Computed values

Formula & Symmetry & Case & Theory & Remark & ΔE$_{f}$ [eV] \\
\hline
InGa$_{2}$Al$_{5}$N$_{8}$ & Pmm2, #25 & V$_{Al}^{0}$ (site 4 of 4), 32-atom cell, from the pure elements & AM05 & doubtful: it includes the strain energy of another functional's geometry & 7.25 \\